Computed values

According to r2SCAN+rVV10, a free-standing (110) slab of tetragonal (P42/nmc) Hf0.5Zr0.5O2 with 6 cation layers (planes indexed in a 3.6 × 3.6 × 5.2 Å lattice, alternating hafnium and zirconium planes, oxygen adatoms bound as peroxide at 1 per 26 Å² on each face) (remark: not checked against measurements; it may have no barrier to the lower form; only metastable) has a modulus of the in-plane polar displacement u_IP (cations relative to anions, slab centre) of 0.044 angstrom and a magnitude of the out-of-plane cation–anion polar displacement at the film center of 0.002 angstrom. According to r2SCAN+rVV10, a free-standing (010) film of 6 cation layers cut from monoclinic (P21/c) ZrO2 (at -1.5% biaxial strain, bare) (remark: not checked against measurements) has a modulus of the in-plane polar displacement u_IP (cations relative to anions, slab centre) of 0.027 angstrom and a magnitude of the out-of-plane cation–anion polar displacement at the film center of 0.000 angstrom.